Computed values

DFT-r2SCAN run on K3Y2HfS6 in C2/m finished: interband ε2 (0.5 eV) = 1.3, interband ε2 (0.75 eV) = 0.23, interband ε2 (1 eV) = 0.03, interband ε2 (1.25 eV) = 0.06, interband ε2 (1.5 eV) = 0.17, interband ε2 (2 eV) = 0.19
DFT-r2SCAN run on CaSc2Pd9 in R-3m finished: interband ε2 (3 eV) = 14, interband ε2 (5 eV) = 5.8
DFT-r2SCAN run on Ca4Ag2AuZn in R-3m finished: interband ε2 (3 eV) = 5.6, interband ε2 (5 eV) = 4.1
DFT-r2SCAN run on Zn7GaAl4 in P-3m1 finished: interband ε2 (3 eV) = 10, interband ε2 (5 eV) = 1.5
DFT-r2SCAN run on Sc2MnPdC in P4/mmm finished: interband ε2 (3 eV) = 11, interband ε2 (5 eV) = 7.0
DFT-r2SCAN run on Cu8SeS5 in F-43m finished: interband ε2 (0.5 eV) = 53, interband ε2 (0.75 eV) = 62, interband ε2 (1 eV) = 21, interband ε2 (1.25 eV) = 3.8, interband ε2 (1.5 eV) = 1.3, interband ε2 (2 eV) = 0.97
r2SCAN+rVV10 run on Y6AsP2Te3 in C2/m finished: interband ε2 (0.5 eV) = 6.3, interband ε2 (0.75 eV) = 4.3, interband ε2 (1 eV) = 2.4, interband ε2 (1.25 eV) = 1.4, interband ε2 (1.5 eV) = 3.3, interband ε2 (2 eV) = 5.0
DFT-r2SCAN run on Cu3SbS4 in P-43m finished: interband ε2 (0.5 eV) = 22, interband ε2 (0.75 eV) = 15, interband ε2 (1 eV) = 6.8, interband ε2 (1.25 eV) = 3.6, interband ε2 (1.5 eV) = 3.7, interband ε2 (2 eV) = 5.5
DFT-r2SCAN run on Sc6FeIn2 in P-62m finished: interband ε2 (3 eV) = 11, interband ε2 (5 eV) = 5.5
DFT-r2SCAN run on La2TaPt4Ge3 in P-4m2 finished: interband ε2 (3 eV) = 16, interband ε2 (5 eV) = 9.3
DFT-r2SCAN run on Ba2RhPd3As4 in P-4m2 finished: interband ε2 (3 eV) = 7.2, interband ε2 (5 eV) = 7.8
DFT-r2SCAN run on Rh2PtSn4 in R-3m finished: interband ε2 (0.5 eV) = 44, interband ε2 (0.75 eV) = 49, interband ε2 (1 eV) = 26, interband ε2 (1.25 eV) = 19, interband ε2 (1.5 eV) = 15, interband ε2 (2 eV) = 12
DFT-r2SCAN run on Ni2CuZn in I4/mmm finished: interband ε2 (3 eV) = 11, interband ε2 (5 eV) = 8.7
DFT-r2SCAN run on Ta2Be3Al in P63/mmc finished: interband ε2 (0.5 eV) = 47, interband ε2 (0.75 eV) = 55, interband ε2 (1 eV) = 35, interband ε2 (1.25 eV) = 25, interband ε2 (1.5 eV) = 22, interband ε2 (2 eV) = 22
DFT-r2SCAN run on YScZn2 in P4/mmm finished: interband ε2 (3 eV) = 13, interband ε2 (5 eV) = 4.9
DFT-r2SCAN run on IrO2 in P4_2/mnm finished: interband ε2 (0.5 eV) = 21, interband ε2 (0.75 eV) = 14, interband ε2 (1 eV) = 6.9, interband ε2 (1.25 eV) = 6.8, interband ε2 (1.5 eV) = 5.3, interband ε2 (2 eV) = 2.9